DFT results

1. rhodium (001) on hafnium oxide (111) (baddeleyite type): r2SCAN+rVV10 equilibrium interface separation d_eq 1.52 angstrom
2. CuZn (110) on orthorhombic perovskite-structured lanthanum indate (100): r2SCAN+rVV10 equilibrium interface separation d_eq 2.14 angstrom
3. scandium (0001) on orthorhombic perovskite-structured lanthanum scandate (100): r2SCAN+rVV10 equilibrium interface separation d_eq 1.33 angstrom
4. cobalt (0001) on silica (100) (rutile type): r2SCAN+rVV10 equilibrium interface separation d_eq 1.98 angstrom